Simulation summary

Pd2Si (space group P-62m), (0001) top surface, current along [11-20], single crystal with fully diffuse surfaces by r2SCAN + a Boltzmann size-effect model (remark: not checked against measurements; its bulk resistivity comes from a calculation that missed its lab check; the phonons aren't converged) -> square-wire resistivity at 295 K and 5 nm linewidth 71.3 uOhm cm, square-wire resistivity at 295 K and 10 nm linewidth 47.6 uOhm cm, square-wire resistivity at 295 K and 20 nm linewidth 35.6 uOhm cm
oxidative attack of H2SO5 on the Si–Si bond of SiH(SiH3)2–SiH3 (a cluster representing silicon) in water, 3 further explicit waters, etchant at 1 mol/L, its parts already together, one-step oxidation by ωB97M-V/SMD//B3LYP-D4 (remark: this method missed its lab check; probably too high, as this functional overestimates saddles with a long O-O bond) -> contribution of the gas-phase electronic energy to Δ‡G at T = 25 °C 109.8 kJ mol⁻¹, solvation contribution to the Gibbs free energy of activation (implicit solvent, 25 °C) -24.1 kJ mol⁻¹, ΔZPE‡ at 25 °C 0.2 kJ mol⁻¹, thermal enthalpy term in the activation free energy at 25 °C 2.8 kJ mol⁻¹, entropic contribution (−TΔS‡) to the Gibbs free energy of activation at 25 °C 47.4 kJ mol⁻¹
free-standing puckered SnS ML with Sb at one Sn site by HSE06 hybrid DFT (remark: one charge is never the lowest in HSE06 (negative U); such values missed their lab check) -> charge-state transition level (+/0) referenced to the VBM 1.64 eV, charge-state transition level (+/0) under the CBM 0.59 eV, position of the +1/0 defect transition level relative to E_vac -3.57 eV, charge-state transition level (0/-) referenced to the VBM 1.41 eV, charge-state transition level (0/-) under the CBM 0.82 eV, position of the 0/-1 defect transition level relative to E_vac -3.80 eV
wurtzite aluminium nitride, complex of a nitrogen vacancy and oxygen replacing nitrogen (V_N–O_N), charge -1, spin 1/2, about Cs symmetry by r2SCAN on HSE06 geometries -> total net spin on aluminum atoms 0.71 electrons, total net spin on nitrogen atoms 0.27 electrons, total net spin on oxygen atoms 0.02 electrons
the aqueous oxidation of the Si-B bond of Si(OH)3-BH3⁻ (a cluster model of boron-doped silicon) by H2O2, 3 further explicit waters, etchant at 1 mol/L, one-step oxidation by ωB97M-V/SMD//B3LYP-D4 (remark: this method missed its lab check) -> relative Gibbs energy of the pre-reactive complex (25 °C, separated reactants as zero) 18.4 kJ mol⁻¹, G_rel of the product complex (25 °C, reference: infinitely separated reactants) -477.5 kJ mol⁻¹
amorphous-phase Al2O3, reaction Al-O + CH3OH → Al-OCH3 + H-O of one molecule with one Al-O bond, at one 1.72 Å bond picked for a low product, with the attacked Al bonded to 4 O, and the leaving O to 3 Al at angles of 127° and 148° to the bond by PBE0-D3(BJ) on r2SCAN+rVV10 geometries (remark: the same calculation in r2SCAN+rVV10 missed its lab check on reaction energies; a learned potential made the glass; other bonds change too; the search is unsure in glasses with a metal; the molecule falls apart with no barrier; the attacked bond doesn't fully break) -> ΔE_rxn (vs. free molecule + empty glass, negative = favourable) -0.22 eV
4H-carborundum, complex of interstitial oxygen and interstitial fluorine (O_i–F_i), 4H polytype, charge 0, spin 1/2, about Cs symmetry, nucleus: Si with 1 O at 1.76 Å and 4 C at 1.83 to 2.22 Å, 2.22 Å from the atom with the most spin by r2SCAN on HSE06 geometries (remark: this charge is never the stable one) -> N↑ − N↓ in the atom's Voronoi cell 0.019 electrons
W (space group Im-3m), Ru on W's site by DFT (PBEsol) (remark: this method missed its lab check) -> triply degenerate eigenvalue of the elastic dipole tensor (> 0 for dilatation of the crystal) -3.9 eV
the reaction CH3C(C)CH* → CH3C(C)C* + H* on Ru(10-15) by r2SCAN+rVV10//rev-vdW-DF2 (remark: not checked against measurements) -> surface reaction energy ΔE, each adsorbate in its own cell 0.25 eV
a-In–Ga–Zn–O with cation ratio In:Ga:Zn = 4:1:1, In atom (bonded to 5 O; 2.57 Å from the defect) at an O vacancy (charge +2; the missing O was bonded to 4 In; nearest metals In at 2.3 Å, In at 2.3 Å, In at 2.5 Å, In at 2.6 Å and Ga at 3.7 Å) by r2SCAN meta-GGA (remark: not checked against measurements; a learned potential made the glass; without the cell's charged background, about 0.2 eV higher per unit of positive charge; with the core hole its sign may differ) -> In 1s BE shift (initial state only) vs. mean In BE of the defect-free film 0.34 eV, initial-state In 1s core-level binding energy shift relative to the same atom in the defect-free structure 0.63 eV
hexagonal intermetallic Al5W (space group #182), paired Al and W vacancies by r2SCAN meta-GGA (remark: this method missed its lab check on diffusion in compounds; uses lower magnetic states in which it wasn't relaxed) -> effective defect formation energy in the stoichiometric compound at 300 °C 3.14 eV
polar o-ZrO2 with 12.5% of the cations replaced by Ce, (111) film at +2% biaxial strain, one quasi-random Zr28Ce4O64 cell, single domain, axis 1 the long one and 3 along the polarization as counted from fluorite by DFT (PBEsol) (remark: not checked against measurements) -> piezoelectric charge constant d33,f of a clamped film, perpendicular to the film plane -0.29 pm/V
dissociative attachment process e + WClBr → Cl + WBr⁻ in the gas phase by ωB97M-V//ωB97X-D3(BJ) (remark: not checked against measurements; a ground state's spin is unsure) -> 0 K thermochemical threshold energy 2.81 eV
gas-phase SiF2(NH3) fragmenting into SiF(NH3) and atomic fluorine by PBE0-D3(BJ)//ωB97X-D3(BJ) (remark: not checked against measurements) -> bond cleavage energy at 0 K 6.25 eV
wurtzite GaN alloyed with Lu at 4.17% of the cation sites, stress-free, one quasi-random Ga46Lu2N48 cell by r2SCAN+rVV10 -> Bader charge of Ga (average) 1.66 e, Bader charge of Lu (average) 1.96 e, Bader charge of N (average) -1.67 e
amorphous InGaZnO4 of low density (5.24 g/cm³), O atom (bonded to 1 In and 2 Ga; 3.15 Å from the defect) at an O vacancy (charge +2; the missing O was bonded to 1 In, 1 Ga and 1 Zn; nearest metals In at 2.2 Å, Zn at 2.2 Å, Ga at 2.8 Å, Zn at 3.1 Å and In at 3.5 Å) by LAK on r2SCAN geometries (remark: such values missed their lab check; a learned potential made the glass; includes a lasting rearrangement of the glass) -> ¹⁷O quadrupole coupling C_Q (eQV_zz/h) 6.20 MHz
individual Pt atom on free-standing graphene with a pore-6 defect (six atoms of one ring removed), its 6 edge atoms each decorated with a single F by RPBE on r2SCAN+rVV10 geometries (remark: not checked against measurements; a trap on the path costs more to leave) -> ΔE‡ for passage through the sheet, relative to the landing site 1.88 eV
SiFN(CH3)2 adsorbed on Si-terminated CoSi2(111) by rev-vdW-DF2 (remark: this method missed its lab check) -> formation energy against CH4(g), NH3(g), SiH4(g), HF(g) and H2(g) -0.86 eV
reaction Rh(acac)(cod)* → Rh(CH3C(O)CHC(CH2)O)(cod)* + H* on Rh(111) precovered with 5.7 NH per nm², 1.57 nm² cell, acac: acetylacetonate, cod: 1,5-cyclooctadiene by r2SCAN+rVV10//rev-vdW-DF2 (remark: the same calculation in rev-vdW-DF2 missed its lab check on clean surfaces' barriers; any barrier to entering the layer is left out; the slab's lower magnetic state isn't used) -> saddle-point energy with respect to the gaseous reactant -0.70 eV
bare Mo(110) slab, reaction Ru(EtCp)2 → C14H17Ru* + H* (by C-H scission; Ru(EtCp)2 = bis(ethylcyclopentadienyl)ruthenium) at a full inhibitor layer of trimethoxy(propyl)silane (bound by Si(nPr)(OMe)3 → SiC5H13O2* + CH2O* + ½ H2; 2.0 per nm²), less one molecule per cell,, 1.54 nm² cell by rev-vdW-DF2//r2SCAN+rVV10 (remark: not checked against measurements) -> ETS relative to the separated reactants -1.47 eV, activation energy from the adsorbed state 0.03 eV, ETS(inhibited) − ETS(uninhibited), each at its best site 1.23 eV, energy change of reaction from isolated reactants to adsorbed products -2.58 eV
tetragonal copper dialuminide (space group #140), indium replacing aluminum (In_Al) by optB86b-vdW on r2SCAN geometries (remark: not checked against measurements) -> In impurity formation energy, referenced to bulk In and bulk Al 0.64 eV
ferroelectric lithium metaniobate (space group #161), tungsten replacing lithium (W_Li) by HSE06 hybrid DFT -> highest thermodynamically stable charge state 5 e, minimum stable charge q_min -1 e
B at an interstitial site of the Σ9(221)[1-10] STGB in NiAl with the CsCl structure, 1.35 solute atoms per nm² by LAK + Landauer transport (remark: the same calculation in r2SCAN missed its lab check on pure metals' clean boundaries; a lower structure may exist; may not be converged) -> added area-specific resistance vs. the undoped boundary 0.15 fΩ m², resistance-area product 1.33 fΩ m², electron reflection coefficient R (mean) 58.5 %, specific Landauer conductance (per unit area) 0.4394 ×10¹⁵ S/m²
zinc blende gallium monoarsenide, calcium replacing gallium (Ca_Ga), charge -1, no free-carrier scattering, 1e20 defects/cm³, 300 K, relaxation-time approximation by HSE06 (partly with r2SCAN force constants) + T-matrix and Boltzmann transport (remark: the same calculation in r2SCAN missed its lab check on dopants that give free carriers; the defect's scattering is probably a little low; from a small supercell, whose images affect the defect strongly) -> frequency below which phonons contribute 50% of κL 2.2 THz, Λph at 50% cumulative κph 94 nm